{"formula": "Au3TaSe4", "sg": "P-43m", "xc": "PBEsol", "electron band mass [m0]": 0.17}
{"formula": "Cd5S3Te2", "sg": "R3m", "xc": "r2SCAN", "remark": "doubtful: the gap is so narrow that the bands may be inverted", "electron band mass [m0]": 0.10}
{"formula": "trigonal ZrP2O6F2", "sg": "P-3m1, #164", "xc": "r2SCAN+D3(BJ)", "remark": "doubtful", "electron band mass [m0]": 1.13}
{"formula": "Mg2HgTe3", "sg": "Cc", "xc": "PBEsol+D3", "electron band mass [m0]": 0.13}
{"formula": "tetragonal magnesium lithium tin selenide (MgLi2SnSe4)", "sg": "I-4, #82", "xc": "r2SCAN", "electron band mass [m0]": 0.35}
{"formula": "tetragonal cesium sodium zinc sulfide (CsNaZnS2)", "sg": "I-4m2, #119", "xc": "HSE06", "electron band mass [m0]": 0.27}
{"formula": "rhombohedral beryllium mercury zinc sulfide (BeHgZn2S4)", "sg": "R3m, #160", "xc": "r2SCAN+D3(BJ)+SOC", "electron band mass [m0]": 0.20}
{"formula": "monoclinic BiMgAsO4", "sg": "Cm, #8", "xc": "PBEsol+D3", "electron band mass [m0]": 0.55}
{"formula": "Ag2ZnGeTe2Se2", "sg": "P1", "xc": "r2SCAN", "electron band mass [m0]": 0.08}
{"formula": "InAlO3", "sg": "R3m", "xc": "WC", "electron band mass [m0]": 0.26}
{"formula": "monoclinic lithium titanium tin nitride (Li4TiSnN4)", "sg": "C2/m, #12", "xc": "TASK", "remark": "doubtful", "electron band mass [m0]": 0.82}
{"formula": "tetragonal scandium aluminum nitride (ScAl4N5)", "sg": "I4/m, #87", "xc": "TASK", "electron band mass [m0]": 0.47}